Simulation summary

trigonal Ta3W3C2N4 (P3m1, No. 156), chlorine dopant on a nitrogen site (site 3 of 4), 1 out of 16
functional: HSE06
substitution energy: 6.62 eV